| crystal | symmetry | case | theory | remark | result |
|---|---|---|---|---|---|
| TiV₂WSi₂ | Pm | - | GGA-PBEsol | - | density of states N(E) averaged over approximately E_F ± 0.4 eV 0.716 states/eV per atom; G_H 62.93 GPa; polycrystalline Young's modulus (Hill) 170.4 GPa; ν (Hill average) 0.354; longitudinal sound velocity v_l (polycrystalline) 5.951 km/s; transverse wave speed c_T in a polycrystalline solid 2.828 km/s |
| MgPSe₃ | - | nanosheet | SCAN+rVV10 | - | VBM depth below vacuum 6.3 eV |
| CoPd₅As | P4/mmm | Asᵢ⁰, relative to the pure elements, supercell of 28 atoms | GGA-PBEsol | - | formation energy E_f 0.1 eV |
| Ta₈Nb₃(001) | C2/m | 10.9 Å thin film | HISS | - | electron work function 3.8 eV |
| NbPo₂H | R3m | nanosheet, 3 monolayers | HSE06+D3 | - | cleavage energy E_cl 0.4 J/m2 |
| MoAlN₂ | P3m1 | C(N) (next to 3 Al and 1 Mo), x_C = 25% | r2SCAN meta-GGA | - | lattice parameter a 3.121 Å; cell length c 5.526 Å; ⟨d⟩ from the doped site to its 4 NNs 1.946 Å; relative change in volume per atom 4.784 % |
| RhSb | Pnma | (001) surface, 12.6 Å film | DFT-LDA | - | density of states N(E) averaged over approximately E_F ± 0.2 eV 0.442 states/eV per atom |
| SrPuO₄ | R3̄m | Pu(Sr)⁰, relative to the pure elements, supercell of 24 atoms | MACE-MPA-0 (machine-learned potential) | - | formation energy E_f -2.7 eV |
| ZrTiFe₂H₂ | C2/m | - | SOGGA11 | - | density of states N(E) averaged over approximately E_F ± 0.4 eV 0.739 states/eV per atom; ΔE_mix vs. Pmma TiFeH and Pmma ZrFeH 20.66 meV per atom |
| Ti₄Fe₂Ir₄Pd₂ZnGa₃ | Fmm2 | - | GGA-PBEsol | - | volume 14 Å^3/atom |
| GdNiAl₄Ge₂ | R3̄m | Si(Ge), substituted fraction x = 1/8 | HSE06 hybrid DFT | - | density of states N(E) averaged over approximately E_F ± 0.4 eV 0.185 states/eV per atom; total spin magnetic moment of the cell 28.03 μ_B; maximum site-projected spin moment 7.090 μ_B |
| InGa₇P₂As₆ | Cmm2 | - | HSE06 hybrid DFT | - | calculated largest energy gap near the Fermi level 1.437 eV; calculated HOMO-LUMO gap 1.437 eV |
| GdFeO3-type bismuth manganite(100) | - | 8.4 Å thin film | r2SCAN meta-GGA | - | surface energy γ 0.7 J/m2 |
| CrIr3 | Pm-3m | Au substituting for Ir, 1 in 24 | GGA-PBEsol | doubtful | total spin magnetic moment of the cell 10.39 μ_B |
| fcc cobalt(111) | - | 14.0 Å thin film | r2SCAN meta-GGA | - | net magnetization 1.8 μB per atom |
| Ni₄Bi₂Sb₂As₃P | P1 | - | PBEsol+DMFT | - | largest long-lived d-shell local moment in the paramagnetic state 0.036 μ_B; highest instantaneous on-site magnetic moment of the d electrons 1.015 μ_B; quasi-particle mass in units of the bare band mass 1.100 |
| Cu₂CrSe₄ | - | Al(Cu) in a sheet, substituted fraction x = 1/8 | GGA-PBEsol | - | VBM depth below vacuum 4.9 eV |
| W₃VS₇Se | P3m1 | Te(Se), substituted fraction x = 1/4 | PBEsol+DMFT | - | largest long-lived d-shell local moment in the paramagnetic state 0.508 μ_B; highest instantaneous on-site magnetic moment of the d electrons 1.836 μ_B |
| Ag3O4 | P21/c | (010) surface, 13.8 Å film | r2SCAN meta-GGA | - | electron work function 6.2 eV |
| Pd₃AuIn | Cmcm | - | PET-OMat-S (machine-learned potential) | - | lowest optical phonon frequency at Γ (imaginary shown as negative) 51.97 cm^-1 |
| VNi₂Ga | I4/mmm | Nb(V), substituted fraction x = 1/8 | GGA-PBEsol | - | energy of substitution -0.1 eV |
| VSe₂ (vanadium diselenide) | - | I(Se) in a sheet, x_I = 4.17% | r2SCAN meta-GGA | - | calculated largest energy gap near the Fermi level 0.503 eV; calculated HOMO-LUMO gap 0.000 eV |
| Sc₅Ir₄Pd | P4/mmm | - | GGA-PBEsol | - | K_0 168 GPa |
| BaCuBSe₃(001) | C2/m | 14.1 Å thin film | r2SCAN meta-GGA | - | surface energy γ 0.2 J/m2 |